First-principles data

r²SCAN predicts that W at the symmetric Σ9 (221)[1-10] tilt GB in Rh (fcc) (substitutional solute on the Rh site, 2.31 atoms nm⁻²) has a shortest W–Rh interatomic distance of 2.62 Å, a net Bader charge of the W solute atom of 1.20 e and a solute-induced expansion normal to the boundary (relative to the clean boundary) of 0.02 Å.